Computed values

| formula | symmetry | method | magnetization M [Bohr magnetons per atom] |
|---|---|---|---|
| trigonal Li2SnF6 (lithium hexafluorostannate) | P-31m, No. 162 | r2SCAN+rVV10 | 0.0 |